Calculations on ZnCd3Se4 (space group No. 215) with HSE06+D3(BJ) yield a calculated band gap Eg of 1.60 eV.
With MACE-MPA-0 (machine-learned potential), we obtain for Hf2ZrSnO8 (space group No. 160) an elastic stiffness constant C44 of 170.6 GPa, a Poisson's ratio (Hill) of 0.322, a polycrystalline longitudinal sound velocity of 6.522 km/s, a polycrystalline transverse sound velocity of 3.343 km/s and an elastic-constant Debye temperature TD of 499.9 K.